DFT results

Within HSE06 on r²SCAN+rVV10 geometries, AlN with 8.33% cation-site Y doping in the layered-hexagonal (h-BN-type) phase, layers held planar (epitaxially strained to the (0001) plane of the wurtzite phase at +1% biaxial strain, single Al₄₄Y₄N₄₈ SQS) (remark: not checked against measurements) is found to have a highest occupied eigenvalue with the wurtzite film's set to zero (anion alignment) of 1.25 eV and a lowest unoccupied level with respect to that of the wurtzite film, using the anions for alignment of 0.18 eV.